We ran r²SCAN on Na₅Co₃O₈ (C2/m) (remark: the magnetic order is undecided) and found that its largest atomic moment is 0.70 μB, its magnetisation is 0.15 T, its size of the spin polarisation at Fermi level is 100 % and its lead of parallel spins over the best other order is 0.0 meV per magnetic atom.
When SrZn₂As₂ (I4/mmm) is calculated with r²SCAN, the volume is 22 Å³ per atom.
We ran r²SCAN on TcMn₆Ir₆ (P4/m) and found that its volume is 14 Å³ per atom.
We ran r²SCAN on LiZnF₃ (Pnma) and found that its magnetic moment is 0.0 μB per atom.
We ran r2SCAN+rVV10 on MoSBr (P1̄) and found that its magnetic moment is 0.0 μB per atom.
We ran r2SCAN+rVV10 on CsPaS₃ (R3̄m) and found that its theoretical band gap is 1.4 eV.
When Al2SiO2N2 (Pm) is calculated with r²SCAN, the volume is 11 Å³ per atom.
When K2NiF4-type Rb₂ZnF₄ is calculated with GGA-PBE, the theoretical band gap is 4.4 eV.
We ran r2SCAN+D4 on ZrCl₂ (C2/m) and found that its largest atomic moment is 0.11 μB, its magnetisation is 0.00 T, its size of the spin polarisation at Fermi level is 40 % and its lead of parallel spins over the best other order is 14.2 meV per magnetic atom.
When Fe₃SbO₄(AsO₄)₂ (P1) is calculated with r2SCAN+U, the magnetic moment is 0.0 μB per atom.
We ran GGA-PBE on La₃NbO₆ (R3̄c) and found that its magnetic moment is 0.0 μB per atom.
When KVF₆ (Fm3̄m) is calculated with r²SCAN, the formation energy is -3.1 eV per atom.